Calculated properties

## KAu3Sn3 (Pmmn), (010) surface, 11.5 Å film
GGA-PBEsol results
surface formation energy: 0.62 J/m2

## LiPoO2Br(010) slab (P2_1/m), 6.1 Å film
HSE results
surface formation energy: 0.40 J/m2